Computed values

We ran CHGNet 0.3.0 (machine-learned potential) on Ti₂VCN₂ (C2/m, monoclinic) (-0.5% biaxial strain in the (100) plane) and found that its volume is 9.4 A^3/atom. We ran LDA on Ir2NiCuAl4 (Cmmm) (+1.2% uniaxial strain along [010]) and found that its volume is 12.6 A^3/atom.